First-principles data

N diffusion along the coincidence interface of Mo(110) with N-terminated wurtzite AlN(000-1) (6:5 coincidence cell, rotation angle 19.5°, AlN strained by 1.4% and -0.6%) was studied in DFT (PBEsol) (remark: the same calculation in r2SCAN missed its lab check; an idealized interface), where its migration barrier of the interstitial N (along [-111]) equals 1.87 eV and its migration barrier of the interstitial N (along [1-12]) equals 1.94 eV.